{"formula": "tetragonal CeC2(110) surface", "case": "t_film = 15.7 Å", "xc": "PBEsol", "remark": "doubtful: the average over energy may be far from the value at the Fermi level itself, and can even change the other way", "density of states within about 0.2 eV of the Fermi level [states/eV per atom]": 1.669}
{"formula": "LaZr4Se8", "sg": "R-3m", "case": "S substituting for Se (3-fold site), 1 in 16", "xc": "PBEsol", "substitution energy [eV]": -0.38}
{"formula": "BiPd2Sr(010) surface", "sg": "#33", "case": "t_film = 9.7 Å", "xc": "r²SCAN", "work function [eV]": 3.55}
{"formula": "NiAs-type NbS", "sg": "#194", "case": "N(S) center, 1-in-18 replacement", "xc": "PBEsol", "substitution energy [eV]": 1.00}
{"formula": "Y3Pd3Ag2", "sg": "P63/mcm", "xc": "BEEF-vdW", "density of states within about 0.4 eV of the Fermi level [states/eV per atom]": 0.630}
{"formula": "PdYAs", "sg": "#157", "xc": "HISS", "calculated gap between filled and empty levels [eV]": 0.127}
{"formula": "NiIr2La2", "sg": "#12", "case": "Co(Ir) center, 1-in-12 replacement", "xc": "HSE06", "density of states within about 0.4 eV of the Fermi level [states/eV per atom]": 0.419}
{"formula": "GaCdAsS", "sg": "#160", "xc": "r²SCAN", "mean electron effective mass [electron masses]": 0.07}
{"formula": "Mo2VC2(11-20) surface", "sg": "#166", "case": "t_film = 8.9 Å", "xc": "PBEsol", "density of states within about 0.2 eV of the Fermi level [states/eV per atom]": 0.680}
{"formula": "Al8Cr(001) surface", "sg": "#139", "case": "t_film = 7.8 Å", "xc": "PBEsol+DMFT", "largest lasting moment of a d shell in the paramagnet [μB]": 4.076, "largest instantaneous moment of a d shell [μB]": 4.201}
{"formula": "GaAg2PdF6(110) surface", "sg": "#2", "case": "t_film = 9.7 Å", "xc": "HSE12s", "remark": "doubtful: the cells may differ in a second way, such as a distortion that only some of them made, so their differences needn't come from the stated change", "density of states within about 0.2 eV of the Fermi level [states/eV per atom]": 0.181}
{"formula": "Nb2CoIr", "sg": "Pmn21", "xc": "MACE-MPA-0 (machine-learned potential)", "remark": "doubtful: it relaxed to a cell whose proportions differ from the given one's by over 8%", "shear modulus (Hill average) [GPa]": 54.90, "Young's modulus (Hill average) [GPa]": 151.7, "highest zone-centre vibration of the computed cell [cm⁻¹]": 198.2, "energy of mixing from NbCo and NbIr in the Pnma structure [meV/atom]": 10.52, "Poisson's ratio (Hill average)": 0.382, "longitudinal speed of sound in a polycrystal [km/s]": 4.994}
{"formula": "Tl2O", "sg": "R-3m", "case": "neutral Cu interstitial, 24-atom cell, O-rich", "xc": "rVV10", "remark": "doubtful", "formation energy [eV]": 0.95}
{"formula": "IrNiSi", "sg": "F-43m", "case": "(110) surface, 15.4 Å film", "xc": "BLYP", "density of states within about 0.2 eV of the Fermi level [states/eV per atom]": 0.541}
{"formula": "stillwellite-type LaBSiO5", "sg": "#144", "case": "Va(O)^{×} center (site 3 of 5), 24-atom host supercell, chemical potentials taken from the elemental phases", "xc": "r²SCAN", "formation energy [eV]": 6.16}
{"formula": "Ag2Gd", "sg": "#139", "xc": "PBEsol", "density of states within about 0.2 eV of the Fermi level [states/eV per atom]": 0.596, "mean Fermi velocity [10⁵ m/s]": 4.140, "spin polarisation near the Fermi level [%]": -20.75, "largest spin moment on one atom [μB]": 7.018}
{"formula": "FePdNi3", "sg": "P-1", "xc": "PBEsol+DMFT", "largest lasting moment of a d shell in the paramagnet [μB]": 2.639, "largest instantaneous moment of a d shell [μB]": 2.832}
{"formula": "PtLa2Ge3", "sg": "#25", "case": "K(La) center (next to 8 Ge and 4 Pt), 1-in-8 replacement", "xc": "PBEsol", "density of states within about 0.4 eV of the Fermi level [states/eV per atom]": 0.458}
{"formula": "Zn6S5Se", "sg": "#21", "xc": "LDA", "calculated widest gap near the Fermi level [eV]": 1.684, "calculated gap between filled and empty levels [eV]": 1.684}
{"formula": "Rh3ScB4", "sg": "#176", "case": "Va(B)^{×} center (8-fold site), supercell of 32 atoms", "xc": "r²SCAN", "mean outward shift of the defect site's first shell of neighbours [Å]": -0.115, "largest shift of a host atom [Å]": 0.115}
{"formula": "Nb9Ta2(001) surface", "sg": "#12", "case": "t_film = 6.2 Å", "xc": "HSEsol", "density of states within about 0.2 eV of the Fermi level [states/eV per atom]": 0.728}
{"formula": "Zr2HfS6", "sg": "#162", "xc": "LDA", "calculated band gap [eV]": 0.90}
{"formula": "VSe2", "sg": "#187", "case": "sheet, 2L", "xc": "LDA", "calculated band gap [eV]": 0.00}
{"formula": "cubic In2O3", "xc": "LDA", "remark": "doubtful: it includes the strain energy of another functional's geometry", "formation energy [eV per atom]": -1.92, "observed": "formation enthalpy = -222.47 kcal/mol (298 K)"}